formula & case & theory & remark & lattice thermal conductivity κ$_L$ (300 K, 1e17 defects/cm³) [W m⁻¹ K⁻¹] & phononic thermal conductivity at room temperature with 1 × 10¹⁸ defects per cubic centimeter [W m⁻¹ K⁻¹] & lattice thermal conductivity at room temperature for a defect concentration of 1 × 10¹⁹ cm⁻³ [W m⁻¹ K⁻¹] & κ$_{latt}$(300 K) at a defect concentration of 1×10²⁰ cm⁻³ [W m⁻¹ K⁻¹] \\
\hline
4H-silicon carbide & palladium at the carbon position (Pd$_\text{C}$), 4H structure, uncharged defect at the h site of the C sublattice, mean over all directions & r2SCAN + T-matrix and Boltzmann transport & this method missed its lab check & 423 & 391 & 291 & 137 \\